Simulation summary

Q: What does optB88-vdW//rev-vdW-DF2 give for the reaction RhCp(CO)2* + O* → Rh(cyclo[CCHCHCHCH])(CO)2* + OH* on Rh(111) precovered with 5.1 O per nm² (surface cell area 1.57 nm²) (remark: the same calculation in rev-vdW-DF2 missed its lab check on clean surfaces' barriers; the clean surface's cell may differ in width; it binds differently on the clean surface)?
A: The energy of the transition state less that on the clean surface, both relative to the gas is 1.64 eV.

Q: What does harmonic transition-state theory on RPBE//rev-vdW-DF2 give for H loss from Mo(N(CH₃)₂)4* to give Mo(CH₃NCH₂)(N(CH₃)₂)3* and H* on Mo(110) in the presence of 14.3 Si adatoms per nm² (surface cell area 1.75 nm²) (remark: an adsorbed state may be short-lived; the surface itself rearranges)?
A: The log10 of the backward rate constant in s⁻¹ (300 °C, per site at unit coverages) is 12.5.

Q: What does rev-vdW-DF2//r2SCAN+rVV10 give for the etch step (*Si)GeH2F → *SiH + GeHF(g) (GeHF leaving) on Si(111) terminated with one H per outermost Si atom (1.15 nm² surface cell) (remark: r2SCAN+rVV10 missed its lab check on desorption; other bonds change too)?
A: The reaction energy (to the separated products) is 1.33 eV.

Q: What does LAK ΔSCF on r2SCAN geometries give for the nearest metal to an H on metal at an O vacancy holding one H (charge +1) in amorphous oxide with a metal composition of In:Ga:Zn = 5:1:3 (remark: not checked against measurements; a learned potential made the glass; without the cell's charged background, about 0.2 eV higher per unit of positive charge; some sites aren't minima in HSE06; some sites include a lasting rearrangement of the glass)?
A: The core-level In 3d binding-energy shift (relative to its element's mean in the defect-free film, mean over 6 sites where that is In) is 0.26 eV, the core-level In 3d binding-energy shift (relative to its element's mean in the defect-free film, lowest of 6 sites where that is In) is -0.04 eV, the core-level In 3d binding-energy shift (relative to its element's mean in the defect-free film, highest of 6 sites where that is In) is 0.82 eV, the core-level In 3d binding-energy shift (relative to its element's mean in the defect-free film, mean over the 3 sites where it's bonded to 4 O and 1 H) is 0.34 eV and the core-level In 3d binding-energy shift (relative to its element's mean in the defect-free film, mean over the 3 sites where it's bonded to 5 O and 1 H) is 0.18 eV.

Task: estimate the PBEsol ΔSCF on r2SCAN+rVV10 geometries result for an Al atom (bonded to 3 Cl, and to 3 O of the surface) of intact adsorbed AlCl3 on hydroxylated MgO(111) (13.1 bridging OH/nm²) (adsorption density 1.09 nm⁻²) (remark: its lab check passed, but had no case like this; its calibration, in a metal, may not carry over).
Answer: core-level Al 2p3/2 binding energy (from the vacuum level of the adsorbate-free surface, calibrated to one measured line) 77.00 eV

Q: What does r2SCAN (VASP) give for H interstitial at the (111) ISF in Au [Fm3̄m]?
A: The Bader charge of H (on the lowest site in the fault) is 0.0 e, the shortest H-Au distance (on the lowest site in the fault) is 1.890 Å, the Bader charge of H (far from the fault) is 0.0 e, the shortest H-Au distance (far from the fault) is 1.895 Å and the relaxation volume (far from the fault) is 4.8 Å³.

Task: estimate the r²SCAN result for a Ga atom (neighbours O at 1.81, 1.82 and 1.84 Å; H at 1.56 Å; nearest metal Ga at 2.81 Å; 1.56 Å from the defect) at an O vacancy holding two H (charge +2; as one H on metal and a hydroxyl; the missing O was bonded to 3 Ga; nearest metals Ga at 1.8 Å, Ga at 1.9 Å, Ga at 2.2 Å, Ga at 3.4 Å and Ga at 3.7 Å) in a-Ga-Zn-O (cation ratio Ga:Zn = 5:1) (remark: such values missed their lab check; a learned potential made the glass).
Answer: quadrupole coupling C_Q of ⁷¹Ga -14.0 MHz and field-gradient asymmetry η 0.86

Task: estimate the B3LYP-D4/C-PCM result for the second transition state in the aqueous cleavage of the Si-O bond of Si(OH)3-OB(OH)3⁻ (a cluster model of borosilicate glass) by water (helped by H3PO4) (3 further explicit waters, etchant at 1 mol/L, associative path; at this point: 2 H transfers).
Answer: Si-O distance (bond to the leaving group) 1.997 Å and magnitude of the imaginary frequency 536 cm-1

Task: estimate the harmonic transition-state theory on r2SCAN+rVV10//rev-vdW-DF2 result for the surface reaction SiF₃CH₃_ads → SiF₂CH₃_ads + F_ads on single-crystal W(110) (remark: the same calculation in rev-vdW-DF2 missed its lab check on barriers; DFT didn't follow the whole path).
Answer: log10 of the forward rate constant in s⁻¹ (200 °C) 9.5, log10 of the forward rate constant in s⁻¹ (300 °C) 9.9, log10 of the forward rate constant in s⁻¹ (400 °C) 10.1, log10 of the backward rate constant in s⁻¹ (300 °C, per site at unit coverages) 3.9 and log10 of the reaction probability per collision from the gas (300 °C) -2.0

Q: What does HSE06 on r2SCAN geometries give for an O atom (bonded to 2 Ga and 1 Zn; 2.28 Å from the defect) at an O vacancy (charge +2; the missing O was bonded to 2 Ga and 2 Zn; nearest metals Ga at 2.1 Å, Zn at 2.4 Å, Zn at 2.8 Å, Ga at 3.0 Å and Zn at 3.4 Å) in amorphous Ga-Zn oxide (Ga:Zn = 1:2) (remark: such values missed their lab check; a learned potential made the glass; includes a lasting rearrangement of the glass)?
A: The quadrupole coupling C_Q of ¹⁷O is 5.82 MHz.

Q: What does ωB97M-V//ωB97X-D3(BJ) give for gaseous C8H10 (SMILES CC(C)C1=CC=C[C]1) (remark: not checked against measurements)?
A: The adiabatic ionization energy (the cation is rearranged) is 7.17 eV.

Q: What does r2SCAN + defect scattering theory give for P on Ni's site in NiSi2 [Fm-3m] (remark: not checked against measurements; the real crystal may never be dilute in its defects)?
A: The residual resistivity in the dilute limit is 27.9 μΩ cm per at.%.